Simulation summary

Within transition-state theory on optB88-vdW//r²SCAN+rVV10, the reaction MoCp2H2 → MoH(C5H5)2* + H* (MoCp2H2 = bis(cyclopentadienyl)dihydridomolybdenum) on amorphous HfO2 with 6.7 OH per nm² (1.19 nm² cell, gas at 10 Pa) (remark: r2SCAN+rVV10 missed its lab check on sticking probabilities; from a constrained structure, not a true saddle; one patch of a glass that a learned potential made; with estimated vibrations) is found to have a log10 of the forward rate constant from the adsorbed state (s⁻¹) at 250 °C of -12.3. Within r²SCAN+rVV10, the reaction LaCp3 → C15H14La* + H* (by C-H scission, on the surface's metal atoms; LaCp3 = tris(cyclopentadienyl)lanthanum) on bare TiN(100) (1.16 nm² cell) (remark: this method missed its lab check on barriers) is found to have a reaction barrier from the adsorbed state of 1.18 eV and an apparent activation energy relative to the separated reactants of -0.13 eV.